Simulation summary

| Formula | Functional | Result |
|---|---|---|
| Σ27(552) grain boundary in Mo with S in hole 1 and S for its tight atom | PET-MAD (a learned potential) | per-defect segregation energy -2.31 eV; grain boundary energy (GBE) -0.0473 J m-2; excess free volume 0.904 Å |
| Σ5(310) Cu grain boundary with S at both interstitial site 1 and the tight substitutional site | LDA (Quantum ESPRESSO, on a learned potential's structure) | per-defect segregation energy -1.07 eV |
| a (10-12) grain boundary in Ru with S for its roomy atom | PET-MAD (a learned potential) | per-defect segregation energy -0.202 eV; grain boundary energy (GBE) 0.55 J m-2; excess free volume 1.11 Å |